## SiO2 on Si(001) under 1.5% biaxial tension, Si atom (bonded to 3 Si at 2.37 to 2.44 Å; 0.0 Å from the defect's centre; 0.9 Å into the Si from the interface) at a Si dangling bond (backed by three Si) (charge 0; spin moment 1 μB; 0.9 Å into the Si from the interface) in a stack
hybrid DFT (HSE06) results
remark: one small model of the interface
IAO partial charge on Si in the ground state: -0.02 e

## SiO₂-on-Si₃N₄ structure, Si atom (bonded to 3 O at 1.65 Å; 1.3 Å from the defect's centre; 0.8 Å into the amorphous SiO2 from the interface) at an O vacancy (charge 0; 0.4 Å into the amorphous Si3N4 from the interface) in a stack
hybrid DFT (HSE06) results
remark: one small model of the interface
IAO partial charge on Si in the ground state: 1.41 e

## SiO₂ on the (001) surface of Si₀.₇₅Ge₀.₂₅ constrained in plane to the silicon lattice, Si atom (bonded to 2 Si at 2.32 to 2.34 Å and 1 Ge at 2.35 Å; 0.0 Å from the defect's centre; 1.0 Å into the Si0.75Ge0.25 from the interface) at a Si dangling bond (backed by two Si and one Ge, a model of the Pb1 centre) (charge 0; spin moment 1 μB; 1.0 Å into the Si0.75Ge0.25 from the interface) in a stack
hybrid DFT (HSE06) results
remark: one small model of the interface; the alloy is an ordered stand-in
IAO partial charge on Si in the ground state: -0.09 e